Task: estimate the BEEF-vdW result for Co4 Fe4 Ni4 Pd3 Pt1 (C2/m) (remark: doubtful: it includes the strain energy of another functional's geometry).
Answer: enthalpy of mixing ΔH_mix from the P2/m end members CoFePdNi and CoFePtNi -0.300 meV atom⁻¹

Task: estimate the r2SCAN result for the (11-20) surface of Rb2KAt3 (P-3m1) (7.8 Å film).
Answer: CBM depth below vacuum 1.82 eV

Task: estimate the r2SCAN result for the (110) surface of Sc5Rh4Sn (P4/mmm) (4.4 Å film).
Answer: work function Φ 3.65 eV

Q: What does LDA give for a neutral Ru vacancy in PuRu2 (Fd-3m) (24-atom cell)?
A: The density of states within about 0.4 eV of the Fermi energy is 2.304 states/eV per atom, the spin polarization P close to the Fermi level is 60.56 %, the M_tot per cell is 32.77 Bohr magnetons and the maximum atom-resolved spin moment is 4.467 Bohr magnetons.

Q: What does r2SCAN give for I substituting for S in NbS (P-3m1) (1 in 18)?
A: The density of states within about 0.4 eV of the Fermi energy is 0.611 states/eV per atom.

Task: estimate the HSE06 result for a (11-20) slab of Ni1 Pt2 Si4 (R-3m) (d_slab = 9.4 Å) (remark: doubtful: it includes the strain energy of another functional's geometry).
Answer: specific surface energy 1.37 J/m²

Q: What does PBEsol give for a (100) slab of As2 Ca1 Hg1 Sr1 (Cmc2_1) (d_slab = 8.7 Å)?
A: The ionisation energy is 4.00 eV.

Task: estimate the r2SCAN+SOC result for Te at the Bi position (Te_Bi) (site 2 of 2) in Bi2 K1 Rb1 Sn2 (P3m1) (1 out of 8) (remark: doubtful).
Answer: substitutional energy -0.22 eV